Calculated properties

We ran PBEsol on chalcopyrite copper indium disulfide (space group I-42d, no. 122) and found that its lowest zone-center optical phonon frequency (negative if imaginary) is 72.38 cm^-1. When Sr2Ag2AsPO8 (space group Amm2) (+2% uniaxial strain along [010], other dimensions held) is calculated with r2SCAN, the lowest zone-center optical phonon frequency (negative if imaginary) is 35.39 cm^-1, the mean high-frequency relative permittivity is 3.269 and the orientationally averaged refractive index in the long-wavelength limit is 1.808. When YCuOSe (space group P4/nmm, no. 129) (at 7.5 GPa) is calculated with N12, the lowest zone-center optical phonon frequency (negative if imaginary) is 94.36 cm^-1, the mean high-frequency relative permittivity is 8.000, the orientationally averaged refractive index in the long-wavelength limit is 2.829 and the birefringence Δn (n_e − n_o) is -0.239. We ran HSE06 on chalcopyrite zinc tin diphosphide (space group I-42d, no. 122) (+1.6% uniaxial strain along [001], other dimensions held) and found that its lowest zone-center optical phonon frequency (negative if imaginary) is 87.65 cm^-1. We ran r2SCAN+D3(BJ) on CaLa2O4 (space group Fd-3m, no. 227) and found that its lowest zone-center optical phonon frequency (negative if imaginary) is 45.36 cm^-1, its mean high-frequency relative permittivity is 3.629, its orientationally averaged refractive index in the long-wavelength limit is 1.905 and its birefringence Δn (n_e − n_o) is 0.000. We ran PBEsol on GeSi6C (space group P3m1, no. 156) and found that its lowest zone-center optical phonon frequency (negative if imaginary) is 67.82 cm^-1. We ran PBEsol on Co2B (dicobalt boride) (space group I4/mcm, no. 140) (-0.8% biaxial strain in the (001) plane) and found that its lowest zone-center optical phonon frequency (negative if imaginary) is 160.1 cm^-1. When Au2HgGeS2Te2 (space group C2, no. 5) is calculated with MACE-MPA-0 (machine-learned potential) (remark: doubtful: it relaxed to a cell whose proportions differ from the given one's by over 8%), the lowest zone-center optical phonon frequency (negative if imaginary) is 22.17 cm^-1. We ran r2SCAN on PbGe2S2Se (space group Cmc21, no. 36) and found that its lowest zone-center optical phonon frequency (negative if imaginary) is 31.92 cm^-1. When WC-type molybdenum mononitride (space group P-6m2, no. 187) (+3.6% shear strain between [11-20] and [0001]) is calculated with PBEsol, the lowest zone-center optical phonon frequency (negative if imaginary) is 457.5 cm^-1. We ran PET-OMat-S (machine-learned potential) on HfTaAl2 (space group P4/mmm, no. 123) and found that its lowest zone-center optical phonon frequency (negative if imaginary) is 157.0 cm^-1. We ran HSE06 on NiAuIn (space group Imma, no. 74) (+3% uniaxial strain along [010]) and found that its lowest zone-center optical phonon frequency (negative if imaginary) is 28.75 cm^-1. When Y2HfC3 (space group I4/mmm, no. 139) is calculated with MACE-MPA-0 (machine-learned potential), the lowest zone-center optical phonon frequency (negative if imaginary) is -82.05 cm^-1. When Cu2HgSiS4 (space group Pc, no. 7) is calculated with HSE06, the lowest zone-center optical phonon frequency (negative if imaginary) is 40.67 cm^-1. When RbLiCdF6 (space group P312, no. 149) is calculated with PBEsol, the lowest zone-center optical phonon frequency (negative if imaginary) is 64.80 cm^-1. When AgGaCl3Br (space group P1, no. 1) (-1% uniaxial strain along [100]) is calculated with HSE06, the lowest zone-center optical phonon frequency (negative if imaginary) is 24.52 cm^-1. We ran PBEsol on Ir4GeSi (space group P4/mmm, no. 123) and found that its lowest zone-center optical phonon frequency (negative if imaginary) is 98.96 cm^-1. When CuHg2GaS4 (space group I-42m) is calculated with r2SCAN, the lowest zone-center optical phonon frequency (negative if imaginary) is 38.89 cm^-1. When Sc3GaN4 (space group Cmmm, no. 65) (-0.5% biaxial strain in the (010) plane) is calculated with PET-OMAD-S (machine-learned potential), the lowest zone-center optical phonon frequency (negative if imaginary) is 92.66 cm^-1. When Zn5SeTe4 (space group I-4m2, no. 119) is calculated with PBEsol, the lowest zone-center optical phonon frequency (negative if imaginary) is 42.52 cm^-1. When InAlS3 (space group R3c, no. 161) is calculated with PBEsol, the lowest zone-center optical phonon frequency (negative if imaginary) is 85.84 cm^-1, the mean high-frequency relative permittivity is 8.349, the average lattice thermal conductivity at 300 K is 4.034 W/(m·K), the phonon thermal conductivity perpendicular to the c-axis at 300 K is 3.671 W/(m·K), the lattice thermal conductivity parallel to c (300 K) is 4.760 W/(m·K) and the isotopically pure lattice thermal conductivity κ_pure at 300 K, averaged over x, y and z is 4.042 W/(m·K). We ran PBEsol on ScCuOSe (space group P4/nmm, no. 129) and found that its lowest zone-center optical phonon frequency (negative if imaginary) is 59.36 cm^-1, its mean high-frequency relative permittivity is 10.15, its average lattice thermal conductivity at 300 K is 2.818 W/(m·K), its phonon thermal conductivity perpendicular to the c-axis at 300 K is 3.711 W/(m·K), its lattice thermal conductivity parallel to c (300 K) is 1.032 W/(m·K) and its isotopically pure lattice thermal conductivity κ_pure at 300 K, averaged over x, y and z is 2.826 W/(m·K). When VW2 (space group I4/mmm) is calculated with r2SCAN, the lowest zone-center optical phonon frequency (negative if imaginary) is 164.1 cm^-1. We ran r2SCAN+D3(BJ) on W2Mo2S7Se (space group P3m1, no. 156) (+1.5% biaxial strain in the (0001) plane) and found that its lowest zone-center optical phonon frequency (negative if imaginary) is 17.66 cm^-1.